Q: What does DFT-LDA give for CaPdCuGa2 in I-4m2?
A: The average volume per atom is 17.2 Å³ per atom.

Q: What does PET-OMat-S (machine-learned potential) give for the (100) surface of CaPdBi in Pnma (14.8 Å film)?
A: The surface energy γ is 0.67 J m⁻².

Task: estimate the r2SCAN meta-GGA result for Ce2Pt2In in P4/mbm.
Answer: ΔEf -1.10 eV per atom

Task: estimate the DFT (PBEsol) result for LaNiAu2 in Cmcm.
Answer: ΔEf -0.59 eV per atom

Q: What does HSE12s give for V_Bi^× (site 1 of 2) in Ca8AuBi5 in I-4 (supercell size: 28 atoms)?
A: The theoretical widest gap in the density of states around EF is 0.856 eV, the net μ_spin per cell is 1 μB and the highest spin moment of any atom is 0.035 μB.

Q: What does r2SCAN meta-GGA give for Ag_Pt^× in Pt2AgSn4 in R-3m (28-atom supercell, referenced to the pure elements) (remark: doubtful: it includes the strain energy of another functional's geometry)?
A: The E_form is 1.93 eV.

Task: estimate the HSE06 hybrid DFT result for the (100) surface of Co4PtNi8 in C2/m (3.9 Å film).
Answer: theoretical VBM–CBM gap 0.00 eV

Q: What does r2SCAN meta-GGA give for Fe_Li^× in LiLa2FeO6 in R-3 (40-atom supercell, referenced to the pure elements) (remark: not the ground state; doubtful: the run may have ended in a false, metastable or unconverged electronic or spin state)?
A: The E_form is 0.18 eV.

Task: estimate the r2SCAN meta-GGA result for Ni substituting for Pd in TiPt9Pd2 in P4/mmm (1 in 4).
Answer: lattice parameter a 3.913 Å, c lattice constant 11.75 Å, mean dopant–neighbour distance over the 12 closest atoms 2.758 Å and ΔV/V (per-atom volumes) -0.886 %

Task: estimate the DFT (PBEsol) result for BaIrNiCu in R3m.
Answer: lowest zone-center optical phonon frequency (negative if imaginary) 49.25 cm-1

Task: estimate the MS1 result for Nb_Sn in rock-salt SnSe (1 out of 16).
Answer: net μ_spin per cell 3 μB and highest spin moment of any atom 1.925 μB

Q: What does HSE06 hybrid DFT give for a slab model of the (100) surface of Y2IrSi2 (~13 Å thick, indexed on the ordered crystal's axes)?
A: The near-Fermi-level density of states (DOS, window half-width ≈ 0.2 eV) is 0.474 states/eV per atom.

Q: What does N12 give for ordered PdPtNi2Si1.5Ge0.5 in Pm (remark: doubtful: it includes the strain energy of another functional's geometry)?
A: The ΔEf is -0.76 eV per atom.

Task: estimate the TASK result for Sb2OS2 in Cmc21.
Answer: electron band mass 0.30 m₀

Task: estimate the AM05 result for a (001)-oriented surface of Ca8PtIn2 in C2/m (13.5-Å-thick slab).
Answer: near-Fermi-level density of states (DOS, window half-width ≈ 0.2 eV) 0.934 states/eV per atom

Q: What does DFT (PBEsol) give for a slab model of the (010) surface of ordered AlP0.6As0.4 (approximately 8 Å thick, {110} in cubic notation, with antimony replacing the outermost arsenic)?
A: The electron affinity (EA) is 4.40 eV.

Task: estimate the PET-MAD-S 1.6 (machine-learned potential) result for AgCuSn in F-43m (remark: without LO-TO splitting).
Answer: highest Γ-point phonon frequency 177 cm-1

Q: What does MS-B86bl give for Sn substituting for Si (site 3 of 3) in 5H-CaAlSi in P-6m2 (1 in 20)?
A: The near-Fermi-level density of states (DOS, window half-width ≈ 0.4 eV) is 0.315 states/eV per atom.

Task: estimate the DFT (PBEsol) result for Se_O (4-fold site) in CaGeO3 perovskite in Pnma (1 out of 24).
Answer: substitution energy 5.86 eV

Task: estimate the MACE-MPA-0 (machine-learned potential) result for a (110)-oriented surface of Cu2Al5 in I4/mmm (9.9-Å-thick slab).
Answer: surface energy γ 1.04 J m⁻²

Q: What does r²SCAN+D3(BJ) give for Al_Pt in PtS2O8 in C2/m (1 out of 4)?
A: The lattice parameter a is 9.496 Å, the length of lattice vector b is 6.709 Å, the c lattice constant is 4.526 Å, the mean dopant–neighbour distance over the 6 closest atoms is 1.916 Å and the ΔV/V (per-atom volumes) is -1.204 %.

Task: estimate the r2SCAN meta-GGA result for As_Se in RbFeSe2 in C2/c (1 out of 16).
Answer: theoretical gap between the highest occupied and lowest unoccupied levels 0.296 eV

Q: What does DFT-LDA give for the (010) surface of Cu2SiS3 in Fdd2 (5.5 Å film) (remark: doubtful: it includes the strain energy of another functional's geometry)?
A: The surface energy γ is 0.61 J m⁻².

Task: estimate the HSE06 hybrid DFT result for cubic SnTe.
Answer: theoretical gap between the highest occupied and lowest unoccupied levels 0.134 eV

Q: What does DFT (PBEsol) give for the (001) surface of Ta3Al2C in P4132 (7.0 Å film)?
A: The WF is 4.14 eV.

Q: What does DFT (PBEsol) give for V_Ge^× (4-fold site) in Sr2Ir4AlGe3 in P-4m2 (supercell size: 30 atoms)?
A: The near-Fermi-level density of states (DOS, window half-width ≈ 0.4 eV) is 0.399 states/eV per atom.

Q: What does DFT (PBEsol) give for a slab model of the (100) surface of Pd2In3 (roughly 11 angstroms thick)?
A: The WF is 4.52 eV.

Task: estimate the DFT (PBEsol) result for Si_Al (14-fold site) in LaCr4Al8 in C2/m (1 out of 16).
Answer: near-Fermi-level density of states (DOS, window half-width ≈ 0.4 eV) 0.789 states/eV per atom and spin polarization ratio near the Fermi energy -4.33 %

Task: estimate the DFT-LDA result for a nanosheet of TaWSe4 in Pmma (layer number N = 1) (remark: doubtful: it includes the strain energy of another functional's geometry).
Answer: ΔEf -0.58 eV per atom

Q: What does DFT (PBEsol) give for a sheet of Ge9S9AsSe8 (middle pair) (remark: doubtful: the cells may differ in a second way, such as a distortion that only some of them made, so their differences needn't come from the stated change)?
A: The pair interaction energy E_int (negative values indicate attraction) is -0.599 eV.

Task: estimate the HSE06 hybrid DFT result for Pd_In in chalcopyrite CuInSe2 (1 out of 8).
Answer: theoretical widest gap in the density of states around EF 0.360 eV and theoretical gap between the highest occupied and lowest unoccupied levels 0.000 eV
In experiments on undoped CuInSe2 (I-42d), the band gap is 1.0 eV.

Task: estimate the HISS result for WRh3 in Pmmn.
Answer: theoretical VBM–CBM gap 0.00 eV